First-principles data

According to rev-vdW-DF2, EtCp adsorbed on Ir(211) has a shortest bond from adsorbate C to surface Ir of 2.16 Å and a longest C-C bond length within the adsorbate of 1.53 Å.